Computed values

| crystal | space group | theory | remark | bulk over shear modulus | longitudinal sound speed [km/s] | transverse sound speed [km/s] | mean sound speed [km/s] | Debye temperature [K] | minimum lattice thermal conductivity [W/(m K)] |
|---|---|---|---|---|---|---|---|---|---|
| SrCuAl2Si | I4mm | r²SCAN | metallic, and in good metals electrons carry most of the heat | 1.32 | 6.19 | 3.80 | 4.19 | 468 | 1.1 |
| Y4InC2S | P-6m2 | r²SCAN | metallic, and in good metals electrons carry most of the heat | 1.63 | 5.53 | 3.21 | 3.57 | 383 | 0.87 |
| Pb2CdO2Cl2 | C2/m | r2SCAN+rVV10 | - | 2.28 | 2.87 | 1.51 | 1.69 | 181 | 0.43 |
| CsRb5Bi2 | P3m1 | r2SCAN+rVV10 | - | 2.04 | 2.11 | 1.15 | 1.28 | 103 | 0.18 |
| RbSmS2 | R-3m | r2SCAN+rVV10 | - | 1.63 | 4.39 | 2.55 | 2.83 | 277 | 0.57 |
| LaIr4B4 | P4_2/n | r²SCAN | metallic, and in good metals electrons carry most of the heat | 2.63 | 5.22 | 2.62 | 2.94 | 371 | 1.0 |
| Sr2InRuO6 | C2/m | r²SCAN | - | 2.79 | 6.17 | 3.04 | 3.41 | 432 | 1.2 |
| TiW5Cr6 | Immm | r²SCAN | metallic, and in good metals electrons carry most of the heat | 2.21 | 5.71 | 3.03 | 3.39 | 422 | 1.1 |
| HfIr2Pt | P4/mmm | r²SCAN | metallic, and in good metals electrons carry most of the heat | 1.67 | 5.04 | 2.90 | 3.22 | 385 | 0.97 |
| TiMnB3 | Cmcm | r²SCAN | metallic, and in good metals electrons carry most of the heat | 1.04 | 10.2 | 6.62 | 7.26 | 1059 | 3.1 |
| GeO2N | Pm | r2SCAN+rVV10 | - | 1.51 | 3.75 | 2.22 | 2.46 | 303 | 0.78 |
| Zn2Te2O7 | P1 | r²SCAN | - | 1.91 | 4.51 | 2.50 | 2.79 | 349 | 0.94 |
| YCu6Al6 | Immm | r²SCAN | metallic, and in good metals electrons carry most of the heat | 1.46 | 6.49 | 3.88 | 4.30 | 528 | 1.3 |
| FePd2Au | P4/mmm | r²SCAN | metallic, and in good metals electrons carry most of the heat | 3.65 | 4.25 | 1.90 | 2.15 | 259 | 0.73 |
| Fe4TeSe3 | Amm2 | r2SCAN+rVV10 | - | 1.44 | 3.04 | 1.83 | 2.02 | 214 | 0.47 |
| Ti5Sb | Cmmm | r²SCAN | metallic, and in good metals electrons carry most of the heat | 2.17 | 5.63 | 3.01 | 3.36 | 383 | 0.95 |